Q: What does PBE give for Hf2ZrTiO8 [Cmm2, no. 35]?
A: The lattice constant a is 6.799 Å, the lattice constant b is 6.821 Å and the lattice constant c is 6.353 Å.

Q: What does PBEsol give for a selenium dopant on an arsenic site in AlAs [I-4m2, no. 119] (doped at 1 in 27, biaxially strained by -1% in the (001) plane)?
A: The lattice constant a is 3.974 Å, the lattice constant c is 5.748 Å, the mean distance from the doped site to its 4 nearest neighbours is 2.539 Å and the change in volume per atom is -0.038 %.